PET-MAD-S 1.6 (machine-learned potential) predicts that Ta2AsP (space group Imm2) has an average volume per atom of 16.5 Å3/atom.